{"formula": "BaFe2NdO5", "sg": "P4/mmm", "xc": "r2SCAN+U", "density [g/cm³]": 6.56, "energy above the lowest-energy combination of other phases [meV atom⁻¹]": 16}
{"formula": "CeNi4B", "sg": "P6/mmm", "xc": "r²SCAN", "density [g/cm³]": 8.64, "energy above the lowest-energy combination of other phases [meV atom⁻¹]": 8, "cohesive energy (E_coh) [eV/atom]": 5.22, "D(EF) [per eV per atom]": 0.79}
{"formula": "Li2O3Pt", "sg": "C2/m", "xc": "r2SCAN+rVV10", "density [g/cm³]": 7.77, "cohesive energy (E_coh) [eV/atom]": 4.51}
{"formula": "MnNi2Rb2Se4", "sg": "Fmmm", "xc": "r2SCAN+rVV10", "density [g/cm³]": 4.84, "energy above the lowest-energy combination of other phases [meV atom⁻¹]": 120, "cohesive energy (E_coh) [eV/atom]": 3.64}
{"formula": "AgGeMg", "sg": "F-43m", "case": "without spin polarization", "xc": "GGA-PBE", "density [g/cm³]": 5.47, "cohesive energy (E_coh) [eV/atom]": 2.65, "D(EF) [per eV per atom]": 0.37}
{"formula": "BiSe3Si", "sg": "R-3", "xc": "r2SCAN+rVV10", "density [g/cm³]": 5.74, "energy above the lowest-energy combination of other phases [meV atom⁻¹]": -29, "cohesive energy (E_coh) [eV/atom]": 3.57}
{"formula": "CsF5Ti", "sg": "Immm", "xc": "r²SCAN", "density [g/cm³]": 3.80, "cohesive energy (E_coh) [eV/atom]": 4.95}
{"formula": "Co3Al3Cr2O12", "sg": "R3", "xc": "r2SCAN+U", "density [g/cm³]": 5.21, "energy above the lowest-energy combination of other phases [meV atom⁻¹]": 51}
{"formula": "vacancy-ordered double perovskite Cl6PdRb2", "sg": "Fm-3m", "xc": "GGA-PBE", "density [g/cm³]": 3.07, "energy above the lowest-energy combination of other phases [meV atom⁻¹]": -99, "cohesive energy (E_coh) [eV/atom]": 2.76}
{"formula": "Al2Po4Ra", "sg": "Cccm", "xc": "r2SCAN+rVV10", "density [g/cm³]": 6.76, "energy above the lowest-energy combination of other phases [meV atom⁻¹]": -52, "cohesive energy (E_coh) [eV/atom]": 3.47}
{"formula": "CrN2", "sg": "P63/mmc", "xc": "r²SCAN", "density [g/cm³]": 5.69, "energy above the lowest-energy combination of other phases [meV atom⁻¹]": 235, "cohesive energy (E_coh) [eV/atom]": 4.70}
{"formula": "MoO4Sr", "sg": "I41/amd", "xc": "GGA-PBE", "density [g/cm³]": 3.97, "energy above the lowest-energy combination of other phases [meV atom⁻¹]": 9, "cohesive energy (E_coh) [eV/atom]": 5.97, "measured": "MoO4Sr (scheelite, I41/a): density = 4.662 g/cm³"}
{"formula": "BaCrF7Fe", "sg": "C2", "xc": "r²SCAN", "density [g/cm³]": 4.76, "cohesive energy (E_coh) [eV/atom]": 4.89}
{"formula": "C40 Ge2Ta", "xc": "r²SCAN", "density [g/cm³]": 11.26, "energy above the lowest-energy combination of other phases [meV atom⁻¹]": 26, "cohesive energy (E_coh) [eV/atom]": 5.44, "D(EF) [per eV per atom]": 0.39, "measured": "density = 11.392 g/cm³ (CrSi2 type, X-ray density)"}
{"formula": "LiLuTe2", "sg": "P-3m1", "xc": "r2SCAN+rVV10", "density [g/cm³]": 6.68, "energy above the lowest-energy combination of other phases [meV atom⁻¹]": -47, "cohesive energy (E_coh) [eV/atom]": 4.26}
{"formula": "nine-layer rhombohedral BaO3Ru", "xc": "r²SCAN", "density [g/cm³]": 6.88, "energy above the lowest-energy combination of other phases [meV atom⁻¹]": -23, "cohesive energy (E_coh) [eV/atom]": 5.41}
{"formula": "GeTi3", "sg": "Pm-3m", "xc": "r²SCAN", "density [g/cm³]": 5.62, "cohesive energy (E_coh) [eV/atom]": 4.90, "D(EF) [per eV per atom]": 0.838}
{"formula": "Li2Ni7Si3", "sg": "I4/mmm", "xc": "LDA", "density [g/cm³]": 7.06, "D(EF) [per eV per atom]": 0.44}
{"formula": "AgBi3S5", "sg": "C2/m", "xc": "r2SCAN+rVV10", "density [g/cm³]": 6.76, "energy above the lowest-energy combination of other phases [meV atom⁻¹]": -2, "cohesive energy (E_coh) [eV/atom]": 3.31, "measured": "density = 6.8 g/cm³ (pavonite, synthetic)"}
{"formula": "Hg2IBr", "sg": "I4mm", "xc": "r2SCAN+D4", "density [g/cm³]": 7.51, "energy above the lowest-energy combination of other phases [meV atom⁻¹]": 4}
{"formula": "ZrTiTaB6", "sg": "P63/mmc", "xc": "r²SCAN", "density [g/cm³]": 7.64, "energy above the lowest-energy combination of other phases [meV atom⁻¹]": 22, "cohesive energy (E_coh) [eV/atom]": 7.12, "D(EF) [per eV per atom]": 0.17}
{"formula": "Br2Cs4Pd", "sg": "I-42d", "xc": "r2SCAN+rVV10", "density [g/cm³]": 4.48, "energy above the lowest-energy combination of other phases [meV atom⁻¹]": 36, "cohesive energy (E_coh) [eV/atom]": 2.64}
{"formula": "H4N2P4S4", "sg": "P1", "xc": "r2SCAN+D4", "density [g/cm³]": 1.95}
{"formula": "CCl2La2", "sg": "P-3m1", "xc": "r2SCAN+D4", "density [g/cm³]": 4.54}
{"formula": "CsOH·2H2O", "sg": "P4mm", "xc": "r2SCAN+rVV10", "density [g/cm³]": 3.18, "energy above the lowest-energy combination of other phases [meV atom⁻¹]": 5, "cohesive energy (E_coh) [eV/atom]": 3.59}
{"formula": "AlZr2", "sg": "P6/mmm", "xc": "GGA-PBE", "density [g/cm³]": 5.57, "energy above the lowest-energy combination of other phases [meV atom⁻¹]": 334, "cohesive energy (E_coh) [eV/atom]": 5.32, "D(EF) [per eV per atom]": 0.87, "measured": "AlZr2 (phase not stated): density = 5.654 g/cm³ (X-ray density)"}
{"formula": "U3Si", "sg": "Pmmn", "xc": "GGA-PBE", "density [g/cm³]": 16.15, "energy above the lowest-energy combination of other phases [meV atom⁻¹]": 81, "cohesive energy (E_coh) [eV/atom]": 6.02, "D(EF) [per eV per atom]": 2.50, "measured": "U3Si (I4/mcm): density = 15.59 g/cm³ (X-ray)"}
{"formula": "O4Ra2Si", "sg": "P3m1", "xc": "r²SCAN", "density [g/cm³]": 6.66, "energy above the lowest-energy combination of other phases [meV atom⁻¹]": 320, "cohesive energy (E_coh) [eV/atom]": 5.53}
{"formula": "CuSiTi2", "sg": "Cmcm", "xc": "r²SCAN", "density [g/cm³]": 5.36, "energy above the lowest-energy combination of other phases [meV atom⁻¹]": 247, "cohesive energy (E_coh) [eV/atom]": 4.81, "D(EF) [per eV per atom]": 0.73}
{"formula": "NaCuV2O6", "sg": "R3", "xc": "r²SCAN", "density [g/cm³]": 4.53, "energy above the lowest-energy combination of other phases [meV atom⁻¹]": 37, "cohesive energy (E_coh) [eV/atom]": 5.31}
{"formula": "FeNb2Ni2Ta4", "sg": "I4/mcm", "xc": "r²SCAN", "density [g/cm³]": 12.93, "energy above the lowest-energy combination of other phases [meV atom⁻¹]": 33, "cohesive energy (E_coh) [eV/atom]": 6.66, "D(EF) [per eV per atom]": 0.89}
{"formula": "O4Pb2Th", "sg": "I4/mmm", "xc": "r²SCAN", "density [g/cm³]": 9.16, "cohesive energy (E_coh) [eV/atom]": 5.75}